Simulation summary

CdZn3Se2Te2 (Cm), under biaxial strain of +3.6% in the (001) plane | PBEsol | strain energy per atom: 15.36 meV atom⁻¹ | average in-plane stress (tensile positive): 2.505 GPa
ordered Sr0.5Ca0.5S (R-3m), under biaxial strain of +2% in the (10-10) plane | PBEsol | strain energy per atom: 6.519 meV atom⁻¹ | average in-plane stress (tensile positive): 2.106 GPa
wurtzite GaP, +1.6% [11-20] uniaxial strain, lateral dimensions fixed | PBEsol | strain energy per atom: 2.172 meV atom⁻¹ | tension-positive uniaxial stress: 2.478 GPa
Cd4Zn3S5Te2 (R3m), under biaxial strain of +0.5% in the (0001) plane | r2SCAN | strain energy per atom: 0.382 meV atom⁻¹ | average in-plane stress (tensile positive): 0.477 GPa
Mg2Cd2SSe3 (P3m1), under biaxial strain of +2% in the (11-20) plane | LDA | strain energy per atom: 4.850 meV atom⁻¹ | average in-plane stress (tensile positive): 1.542 GPa
BaMgAsBr (P4/nmm), under biaxial strain of +1% in the (110) plane | r2SCAN | strain energy per atom: 1.305 meV atom⁻¹ | average in-plane stress (tensile positive): 0.699 GPa
SiO2 (P6322), +1.12% shear strain between [11-20] and [1-100] | PET-OMat-S (machine-learned potential) | strain energy per atom: 0.043 meV atom⁻¹ | τ_shear: 0.312 GPa
LaCuO3 (R-3c), +2.4% uniaxial strain along [0001], other dimensions held | PET-OMat-S (machine-learned potential) | strain energy per atom: 5.070 meV atom⁻¹ | tension-positive uniaxial stress: 5.563 GPa